Simulation summary

When the reaction O-AlH2(NMe3)* + NH3 → O-AlH(NH2)(NMe3)* + H2 (co-reactant's ligand exchange; following O-H* + AlH3(NMe3) → O-AlH2(NMe3)* + H2; the grafted Al is bonded to one O of the surface) on OH-terminated α-cristobalite SiO₂(101) with 4.9 OH nm⁻² as single silanols (1.63 nm² cell) is calculated with r2SCAN+rVV10, the zero-point energy correction to the activation barrier from the adsorbed state is -0.05 eV, the ΔZPE (separated reactants → transition state) is 0.05 eV, the ZPE(adsorbed pre-reaction complex) − ZPE(separated reactants) is 0.10 eV and the ΔZPE (separated reactants → separated products) is -0.13 eV. When the etch step (*Ge)(*GeH)GeF2 + H2O(g) → (*Ge)GeF2(OH) + *GeH2 (H2O breaking the Ge-Ge chain bond; once the site has reacted with 1 HF) on (110)-oriented germanium in which every top surface atom carries one H atom (1.36 nm² cell) is calculated with r2SCAN+rVV10, the ZPE correction to the activation energy from the adsorbed state is -0.09 eV, the ΔZPE (separated reactants → TS) is -0.02 eV, the zero-point energy term in the adsorption energy of the pre-reaction complex is 0.07 eV and the vibrational zero-point correction to the product energy with respect to the infinitely separated reactants is 0.01 eV. We ran r2SCAN+rVV10 on the etch step (*Si)(*SiH)2Si(NH2) + HCl(g) → (*Si)(*SiH)SiCl(NH2) + *SiH2 (HCl breaking the Si-Si chain bond) on (110)-oriented silicon in which every top surface atom carries one H atom (1.25 nm² cell) and found that its ZPE correction to the activation energy from the adsorbed state is -0.05 eV, its ΔZPE (separated reactants → TS) is 0.02 eV, its zero-point energy term in the adsorption energy of the pre-reaction complex is 0.07 eV and its vibrational zero-point correction to the product energy with respect to the infinitely separated reactants is 0.08 eV.